Calculations on polar orthorhombic ZrO₂ (space group Pca2_1) with 6.25% of the cations replaced by La and 3.12% by W (stress-free, one quasi-random Zr29La2WO64 cell) with DFT-PBEsol (remark: not checked against measurements) yield a mean optical dielectric constant of 5.55.
Calculations on tetragonal (P42/nmc) Hf0.5Zr0.5O2 with La on 18.8% of the cation sites and compensating vacancies on 4.69% of the O sites (stress-free, one quasi-random Hf13Zr13La6O61 cell) with r2SCAN+rVV10 (remark: not checked against measurements; the tetragonal cell is distorted, and is tetragonal only on average; nearer to cubic than to tetragonal) yield a mean optical dielectric constant of 4.80.
With DFT-HSE06, we obtain for Pca2_1 ZrO₂:(Gd,Si) with 6.25% Gd and 3.12% Si on the cation sublattice and 1.56% charge-compensating V_O on the O sublattice (stress-free, one quasi-random Zr29Gd2SiO63 cell) (remark: not checked against measurements) a mean optical dielectric constant of 4.56.
Calculations on Gd-doped tetragonal (P42/nmc) ZrO₂ with Gd on 18.8% of cation sites and compensating vacancies on 4.69% of O sites (stress-free, one quasi-random Zr26Gd6O61 cell) with DFT-HSE06 (remark: not checked against measurements; the tetragonal cell is distorted, and is tetragonal only on average; nearer to cubic than to tetragonal) yield a mean optical dielectric constant of 4.54.
Calculations on polar orthorhombic HfO₂ with Sn substituting for 12.5% of the cations (stress-free, one quasi-random Hf28Sn4O64 cell) with DFT-PBEsol (remark: not checked against measurements) yield a mean optical dielectric constant of 5.14.
Calculations on Y-doped tetragonal (P42/nmc) Hf₀.₅Zr₀.₅O₂ with Y on 6.25% of cation sites and compensating vacancies on 1.56% of O sites (clamped to the polar phase's (111) plane at -3% biaxial strain, in its own lowest orientation, one quasi-random Hf15Zr15Y2O63 cell) with DFT (LDA) (remark: not checked against measurements; the tetragonal cell is distorted, and is tetragonal only on average) yield a mean optical dielectric constant of 5.26.
Calculations on monoclinic (P21/c) Hf0.5Zr0.5O2 with Sc on 6.25% of the cation sites and F on 3.12% of the anion sites (stress-free, one quasi-random Hf15Zr15Sc2O62F2 cell) with DFT-r2SCAN (remark: not checked against measurements) yield a mean optical dielectric constant of 4.63.
With DFT (LDA), we obtain for tetragonal (P42/nmc) Hf0.5Zr0.5O2 with Y on 6.25% of the cation sites and compensating vacancies on 1.56% of the O sites (stress-free, one quasi-random Hf15Zr15Y2O63 cell) (remark: not checked against measurements) a mean optical dielectric constant of 5.34.
Calculations on polar orthorhombic HfO₂ with Ce substituting for 9.38% of the cations (stress-free, one quasi-random Hf29Ce3O64 cell) with DFT (LDA) (remark: not checked against measurements) yield a mean optical dielectric constant of 5.43.
With r2SCAN+rVV10, we obtain for Gd-doped tetragonal (P42/nmc) ZrO₂ with Gd on 12.5% of cation sites and compensating vacancies on 3.12% of O sites (clamped to the polar phase's (001) plane at -2% biaxial strain, in its own lowest orientation, one quasi-random Zr28Gd4O62 cell) (remark: not checked against measurements) a mean optical dielectric constant of 4.98.
Calculations on Lu-doped tetragonal (P42/nmc) ZrO₂ with Lu on 6.25% of cation sites and compensating vacancies on 1.56% of O sites (clamped to the polar phase's (111) plane at -2% biaxial strain, in its own lowest orientation, one quasi-random Zr30Lu2O63 cell) with r2SCAN+rVV10 (remark: not checked against measurements) yield a mean optical dielectric constant of 5.03.
With DFT (LDA), we obtain for monoclinic (P21/c) ZrO2 with Mn on 3.12% of the cation sites and compensating vacancies on 1.56% of the O sites (stress-free, one quasi-random Zr31MnO63 cell) (remark: not checked against measurements) a mean optical dielectric constant of 5.33.
Calculations on monoclinic P21/c Hf₀.₅Zr₀.₅O₂ with 12.5% of the cation sites substituted by V and 3.12% left vacant for charge compensation (stress-free, one quasi-random Zr14Hf13V4O64 cell) with DFT (LDA) (remark: not checked against measurements) yield a mean optical dielectric constant of 5.48.
Calculations on P21/c HfO₂ with 9.38% of the cations replaced by Pb, charge-balanced by O vacancies at 4.69% site concentration (stress-free, one quasi-random Hf29Pb3O61 cell) with DFT-HSE06 (remark: not checked against measurements) yield a mean optical dielectric constant of 4.46.
With DFT-HSE06, we obtain for polar orthorhombic (Pca21) Hf0.5Zr0.5O2 with Mn on 9.38% of the cation sites and compensating vacancies on 4.69% of the O sites (stress-free, one quasi-random Zr15Hf14Mn3O61 cell) (remark: not checked against measurements) a mean optical dielectric constant of 4.46.
With DFT-r2SCAN, we obtain for tetragonal P42/nmc ZrO₂ with N occupying 3.12% of anion sites and compensating V_O on 1.56% of O sites (clamped to the polar phase's (001) plane at +2% biaxial strain, in its own lowest orientation, Zr32O61N2 cell) (remark: not checked against measurements; the tetragonal cell is distorted, and is tetragonal only on average) a mean optical dielectric constant of 4.88.
Calculations on Ba-doped tetragonal (P42/nmc) Hf₀.₅Zr₀.₅O₂ with Ba on 3.12% of cation sites and compensating vacancies on 1.56% of O sites (clamped to the polar phase's (001) plane at +2% biaxial strain, in its own lowest orientation, one quasi-random Zr16Hf15BaO63 cell) with DFT-PBEsol (remark: not checked against measurements; the tetragonal cell is distorted, and is tetragonal only on average) yield a mean optical dielectric constant of 5.21.
With DFT-PBEsol, we obtain for polar orthorhombic (Pca21) Hf0.5Zr0.5O2 with Si on 6.25% of the cation sites (stress-free, one quasi-random Hf15Zr15Si2O64 cell) (remark: not checked against measurements) a mean optical dielectric constant of 5.19.
With DFT (LDA), we obtain for HfO₂:(Ta,N) in the polar Pca2₁ phase, 3.12% cation-site Ta and 1.56% anion-site N (stress-free, one quasi-random Hf31TaO63N cell) (remark: not checked against measurements) a mean optical dielectric constant of 5.25.
Calculations on vacancy-compensated Co-doped Pca2₁ HfO₂, Co on 6.25% of cation sites and vacancies on 3.12% of O sites (stress-free, one quasi-random Hf30Co2O62 cell) with DFT-r2SCAN (remark: not checked against measurements) yield a mean optical dielectric constant of 4.67.
With DFT (LDA), we obtain for tetragonal (P42/nmc) Hf0.5Zr0.5O2 with Sc on 6.25% of the cation sites and compensating vacancies on 1.56% of the O sites (stress-free, one quasi-random Hf15Zr15Sc2O63 cell) (remark: not checked against measurements) a mean optical dielectric constant of 5.38.
Calculations on 6.25 cat% Y-doped polar orthorhombic HfO₂ (Pca21) with charge-compensating vacancies on 1.56% of the oxygen sites and dopants sequentially filling neighboring cation layers perpendicular to the c axis (stress-free, Hf30Y2O63 cell) with DFT-PBEsol (remark: not checked against measurements) yield a mean optical dielectric constant of 5.07.
Calculations on monoclinic (P21/c) ZrO2 with Co on 3.12% of the cation sites and compensating vacancies on 1.56% of the O sites (stress-free, one quasi-random Zr31CoO63 cell) with DFT-PBEsol (remark: not checked against measurements) yield a mean optical dielectric constant of 5.32.
Calculations on monoclinic (P21/c) Hf0.5Zr0.5O2 with Ca on 6.25% of the cation sites and compensating vacancies on 3.12% of the O sites (stress-free, one quasi-random Hf15Zr15Ca2O62 cell) with r2SCAN+rVV10 (remark: not checked against measurements) yield a mean optical dielectric constant of 4.60.
With DFT-r2SCAN, we obtain for Ba-W co-doped m-ZrO₂ (P21/c), 6.25 cat% Ba and 6.25 cat% W (stress-free, one quasi-random Zr28Ba2W2O64 cell) (remark: not checked against measurements) a mean optical dielectric constant of 4.85.
Calculations on P21/c HfO₂ with 3.12% of the cations replaced by Ba, charge-balanced by O vacancies at 1.56% site concentration (stress-free, one quasi-random Hf31BaO63 cell) with DFT-HSE06 (remark: not checked against measurements) yield a mean optical dielectric constant of 4.25.
With DFT (LDA), we obtain for Si-doped t-HfO₂ (P42/nmc) with 3.12% cation substitution and 3.12% of O sites vacant, the vacancies left uncompensated (stress-free, one quasi-random Hf31SiO62 cell) (remark: not checked against measurements; the cell is held, and may deform if free) a mean optical dielectric constant of 5.57.
Calculations on monoclinic P21/c HfO₂ doped with 12.5% C on the cation sites (stress-free, one quasi-random Hf28C4O64 cell) with DFT-r2SCAN (remark: not checked against measurements) yield a mean optical dielectric constant of 4.24.
With DFT-PBEsol, we obtain for tetragonal (P42/nmc) HfO₂ co-doped with 12.5 at.% In and 12.5 at.% Ta (cation basis) (stress-free, one quasi-random Hf24In4Ta4O64 cell) (remark: not checked against measurements; the tetragonal cell is distorted, and is tetragonal only on average) a mean optical dielectric constant of 5.21.
Calculations on monoclinic P21/c Hf₀.₅Zr₀.₅O₂ doped with 12.5% Ce on the cation sites (stress-free, one quasi-random Hf14Zr14Ce4O64 cell) with r2SCAN+rVV10 (remark: not checked against measurements) yield a mean optical dielectric constant of 4.97.
With r2SCAN+rVV10, we obtain for vacancy-compensated B-doped Pca2₁ HfO₂, B on 6.25% of cation sites and vacancies on 1.56% of O sites (stress-free, one quasi-random Hf30B2O63 cell) (remark: not checked against measurements) a mean optical dielectric constant of 4.58.
Calculations on Ni-doped tetragonal (P42/nmc) HfO₂ with Ni on 3.12% of cation sites and compensating vacancies on 1.56% of O sites (stress-free, one quasi-random Hf31NiO63 cell) with DFT-PBEsol (remark: not checked against measurements; the tetragonal cell is distorted, and is tetragonal only on average; the cell is held, and may deform if free) yield a mean optical dielectric constant of 5.18.